compound & space group & method & threshold energy for direct absorption of 1 per micrometer [eV] & calculated absorption onset relative to the band gap [eV] & threshold energy for direct absorption of 10 per micrometer [eV] & absorption coefficient at 589 nm from direct transitions [per μm] & ideal solar cell efficiency for a 0.5 μm thick absorber with direct absorption only [%] \\
\hline
Cs2RbK3Br6 & C2/m & r2SCAN+rVV10 shifted to the HSE06 gap & 5.57 & 0.02 & 6.38 & 0.00 & 0.0 \\